Simulation summary

Task: estimate the DFT-HSE06 result for tetragonal NaF2 (I4/mmm, tetragonal).
Answer: calculated smallest direct gap 3.57 eV

Task: estimate the DFT-HSE06 result for AuBrF (I-42d).
Answer: calculated smallest direct gap 2.34 eV